r²SCAN run on monolayer of GaInTe3 adopting the α-In2Se3 structure, layer sequence Te–In–Te–Ga–Te from top to bottom, the polar form is the one with its fourfold metal below, in a form with sixfold metals and the middle anion centred (AbCaB), on its own relaxed lattice (remark: not checked against measurements; the gap closes away from the polar form, so it's sensitive to the k-mesh) finished: E − E_polar = 497.89 meV per 5-atom cell
r²SCAN run on α-In2Se3-structured AlInSSe2 monolayer ordered Se-Al-S-In-Se from its bottom face, the polar form is the one with its fourfold metal below, in the reversed form with its fourfold metal above, on the polar form's lattice (remark: not checked against measurements) finished: E − E_polar = 374.30 meV per 5-atom cell, electrostatic potential difference (top vacuum minus bottom vacuum) = 1.728 V